Computed values

Sn₂Ge₅Pb [P3m1] by PBEsol => formation energy 0.16 eV per atom
Fe3Co2Pd [P4/mmm] by PBEsol (remark: doubtful: it includes the strain energy of another functional's geometry) => formation energy 0.02 eV per atom
nickel vanadium nitride Ni₂V₂N [P4/mmm] by SevenNet-0 (machine-learned potential) => formation energy -0.42 eV per atom
iron cobalt nickel boride FeCo₂NiB₂ [Cm] by PET-OMat-S (machine-learned potential) => formation energy -0.26 eV per atom